We ran HSE06 on r²SCAN geometries on an O atom (bonded to 3 Ga; 2.60 Å from the defect) at interstitial H (charge +1; as a hydroxyl; nearest metals Ga at 2.3 Å, In at 2.6 Å, Ga at 2.7 Å, In at 2.9 Å and In at 2.9 Å) in a-In-Ga-O (cation ratio In:Ga = 1:5) (remark: such values missed their lab check; a learned potential made the glass) and found that its nuclear quadrupole coupling constant C_Q of ¹⁷O is 5.76 MHz.
We ran r²SCAN+rVV10 on a neutral C atom on Si's site in clean Si(001)-2×1, strained by +3.0% in its plane (2.51 nm² cell) (remark: a bare dimer is flat rather than buckled in some state; its k-points omit Γ, so the gap may be too wide; on this stretched face a flat dimer may be lower) and found that its calculated HOMO–LUMO gap of the slab, surface states included, with C in the sixth atomic layer is 0.28 eV and its calculated gap of the thin slab with its surface states (with C in the ninth atomic layer) is 0.28 eV.